B3LYP-D4/C-PCM run on TS1 structure for attack of HF on WO2(OH)-OWO2OH (a molecular model of WO3) leading to W–O cleavage in water, 6 further explicit waters, etchant at 1 mol/L, a path on which the metal first binds the new group; at this point: W-F forms and H transfer finished: tungsten–oxygen separation along the bond to the leaving group = 1.877 Å, modulus of the imaginary frequency ω_i = 96 cm⁻¹, interatomic distance r(W-F) for the developing bond = 2.884 Å, angle between the incoming and leaving groups at the reaction center = 73 degrees